Simulation summary

NbS$_{2}$Cl$_{2}$ [C2/m], 2D slab, 2L
functional: HSE06@PBE
IP: 5.86 eV

(110) TiSnS$_{4}$ surface [Imma], film thickness 12.5 Å
functional: HSE06
calculated smallest valence-to-conduction band gap at the same k-point: 1.345 eV

ordered Pt$_{2}$Si$_{0.5}$Ge$_{0.5}$ [Cmmm]
functional: PET-OMAD-S (machine-learned potential)
VRH shear modulus G: 50.96 GPa
E$_{Hill}$: 141.2 GPa
isotropic Poisson ratio (VRH): 0.385
isotropic aggregate V$_{P}$: 4.204 km/s
transverse sound velocity v$_{t}$ of the polycrystalline aggregate: 1.819 km/s
Debye temperature derived from elastic moduli: 243.6 K

ordered In$_{0.5}$Al$_{0.5}$Sb [I$\bar{4}$2d]
functional: PBE
calculated largest E$_{g}$ near the Fermi energy: 0.540 eV
calculated occupied-unoccupied gap: 0.540 eV

ScGaZnO4 [R3m], Cd substituting for Sc, 1 in 4
functional: WC
total spin moment m$_{s}$ of the cell: 0.993 Bohr magnetons
maximum site-projected spin moment: 0.087 Bohr magnetons

La$_{2}$AlGaO$_{6}$ [R$\bar{3}$]
functional: PBE
formation enthalpy: -2.96 eV per atom

(010) AlTaO$_{4}$ surface [C2/c], film thickness 15.0 Å
functional: revTPSS
IP: 6.99 eV

VCrCSi [R3m], Ta atom occupying a vanadium lattice site, x_Ta = 14.3%
functional: optB88-vdW
average DOS within approximately ±0.4 eV of the Fermi level: 0.823 states/eV per atom
spin polarisation in the vicinity of the Fermi level: 2.06 %
total spin moment m$_{s}$ of the cell: 4.893 Bohr magnetons
maximum site-projected spin moment: 1.672 Bohr magnetons

fluorite-type LuH$_{2}$ [Fm$\bar{3}$m]
functional: LDA
remark: doubtful: it includes the strain energy of another functional's geometry
formation enthalpy: -0.85 eV per atom
observed: formation enthalpy = -49.5 kcal/mol, or -0.716 eV/atom (from dissociation pressures)

In$_{2}$GaAlSb$_{2}$As$_{2}$ [Pmm2]
functional: PET-OMat-S (machine-learned potential)
bulk modulus B: 47 GPa

(110) BN surface [F$\bar{4}$3m], film thickness 7.7 Å
functional: PBE0@PBE
electron affinity χ: 3.29 eV
observed: BN (cubic, F-43m): electron affinity = -0.3 eV

NaCl-type GdS, neutral S vacancy, 32-atom simulation cell, Gd-rich chemical potentials
functional: PBEsol
remark: not the ground state
E$_{form}$: 0.31 eV